Simulation summary

According to learned potential, on a structure that it relaxed and DFT didn't, the orthorhombic Fe3Rh2Ga(001) surface in Immm (slab: large) has an E_ads(O) from an ML potential on its own relaxed geometry without DFT relaxation of 0.61 eV.
According to learned potential, on a structure that it relaxed and DFT didn't, the Fe2P-type Pt2Ge(11-21) surface (slab: large) has an E_ads(O) from an ML potential on its own relaxed geometry without DFT relaxation of 1.34 eV, an adsorption energy of OH predicted by a machine-learned interatomic potential on its own optimized structure, with no DFT optimization of 0.15 eV and a MLIP adsorption energy of O relative to that of OH (MLIP-relaxed structure, no DFT relaxation) of 1.19 eV.